{"formula": "InGaZnO₄ (IGZO)", "sg": "P2/m", "case": "Al_Ga–Sn_In pair, Ga and Zn ordered in rows, charge +1, on the In site with 6 O at 2.17 to 2.23 Å, atom: O with 1 Al at 1.94 Å, 1 Sn at 2.13 Å and 2 In at 2.27 Å, 1.9 Å from the defect", "xc": "r2SCAN ΔSCF", "remark": "such values missed their lab check", "oxygen 1s core-electron binding energy minus its value at the same site in the defect-free lattice [eV]": 0.55, "O 1s core-level binding energy shift relative to the average over O sites in the perfect crystal [eV]": 0.45, "initial-state contribution to the O 1s core-level shift relative to the same site in the perfect crystal [eV]": 0.46, "final-state contribution to the O 1s core-level shift relative to the same site in the perfect crystal [eV]": 0.09}
{"formula": "quartz (silica)", "sg": "P3₂21", "case": "C_Si–Ge_Si pair, charge 0, atom: O with 1 C at 1.41 Å and 1 Ge at 1.77 Å, 1.4 Å from the defect", "xc": "r2SCAN ΔSCF", "remark": "such values missed their lab check", "ΔEB(O 1s) relative to the perfect crystal [eV]": 0.23, "O 1s initial-state CLS vs. defect-free bulk [eV]": 0.76, "final-state contribution to the O 1s core-level shift relative to the perfect crystal [eV]": -0.53}
{"formula": "amorphous HfO₂ sandwiched between Ti₃AlC(001) electrodes", "case": "O atom (bonded to 1 Al at 1.87 Å and 2 Hf at 2.10 to 2.11 Å; bonded to the added Al; 2.0 Å into the amorphous HfO2 from the electrode's outer plane) at Al on Ti's site (in the electrode's outer plane) in a stack", "xc": "PBEsol ΔSCF on r2SCAN geometries", "remark": "atoms' shifts narrowly missed their lab check; one small model of the interface; the stack's own moments are left out", "O 1s core-level shift relative to the same atom in the defect-free structure [eV]": 0.17, "O 1s ΔBE, initial-state part (with defect minus without, same atom) [eV]": -0.01, "screening part of the defect-induced O 1s core-level shift (same atom, with vs. without the defect) [eV]": 0.18}
{"formula": "bare TiN(100)", "case": "O atom (bonded to H and C, and to Ti of the surface) of intact adsorbed MeOH, coverage 0.86 per nm²", "xc": "r2SCAN ΔSCF on r2SCAN+rVV10 geometries", "remark": "not checked against measurements", "core-level O 1s binding-energy shift (relative to O bonded to H and C in gaseous MeOH, after adding the adsorbate-free surface's work function) [eV]": -1.94, "initial-state part of the O 1s shift (relative to O bonded to H and C in gaseous MeOH, after adding the adsorbate-free surface's work function) [eV]": 1.35, "final-state (screening) part of the O 1s shift (relative to O bonded to H and C in gaseous MeOH, after adding the adsorbate-free surface's work function) [eV]": -3.29}